Computed values

r²SCAN ΔSCF predicts that non-crystalline Ga-Zn oxide of metal composition Ga:Zn = 1:5 (defectless) (remark: such values missed their lab check; a learned potential made the glass) has a shift in mean EB(O 1s) − EB(Zn 2p) with respect to crystalline ZnO, largest of 7 quenched samples of -0.13 eV and a 1σ variation of the shift in mean ΔBE(O 1s − Zn 2p) across 7 quenched models of 0.09 eV.